Calculated properties

According to PBEsol+DMFT, the Ta-Mo-Ni-Al compound TaMoNiAl (F-43m, cubic) has a theoretical band gap of 0.00 eV.